Simulation summary

compound & symmetry & theory & remark & result \\
\hline
Ca3ZnO & Pm-3m, no. 221 & SevenNet-0 (machine-learned potential) & without LO-TO splitting & highest zone-center phonon 213 cm-1 \\
YBiOS2 & Ima2, no. 46 & mBEEF & doubtful: the cell and its end members may not have kept one structure & energy of mixing from Bi2OS2 and Y2OS2 in the Ibam structure -2.096 meV/atom \\